HSE06 on r2SCAN geometries run on amorphous InGaZnO4 cooled from the melt at 270 K/ps, Zn atom (bonded to 5 O; 2.80 Å from the defect) at interstitial H (charge +1; as a hydroxyl; nearest metals Ga at 2.5 Å, Ga at 2.6 Å, Ga at 2.7 Å, In at 2.8 Å and Zn at 2.8 Å) (remark: such values missed their lab check; a learned potential made the glass) finished: ⁶⁷Zn quadrupolar coupling constant C_Q = 18.0 MHz